## (110)-oriented MgPtAs surface [#216], thickness t = 8.6 Å
vdW-DF-cx results
calculated electronic band gap: 0.00 eV

## RbWCl₆ [#166]
HSE06 results
remark: doubtful: a missing or small moment may come from starting with too little spin, or none
calculated electronic band gap: 0.00 eV

## (100)-oriented TlHF₂ surface [#140], thickness t = 5.9 Å
HSE06 results
calculated electronic band gap: 5.00 eV

## MgCd4O5 [I4/mmm], (110) surface, 9.3 Å film
HSE03 results
calculated electronic band gap: 1.09 eV

## (010)-oriented Pb₅SSe₂Te₂ surface [#12], thickness t = 4.4 Å
HSE06 results
calculated electronic band gap: 1.89 eV

## (001)-oriented MgB₄ surface [#62], thickness t = 7.4 Å
PBEsol results
calculated electronic band gap: 0.00 eV

## SrCuMnTe₃ [#11]
PBEsol+SOC results
calculated electronic band gap: 0.00 eV

## (001)-oriented NiCu surface [#141], thickness t = 15.7 Å
HSE06 results
calculated electronic band gap: 0.00 eV

## MoInO₄ [#65]
r2SCAN results
calculated electronic band gap: 0.68 eV

## Y₂O₃, (001) slab, around 13 angstroms thick, outermost yttrium swapped out for gadolinium
PBEsol+SOC results
calculated electronic band gap: 1.98 eV

## (001)-oriented Ba₃Si₂As₄ surface [#15], thickness t = 9.7 Å
r2SCAN results
calculated electronic band gap: 1.07 eV

## Rb₄TeSSe₄ [#8]
r2SCAN results
calculated electronic band gap: 1.11 eV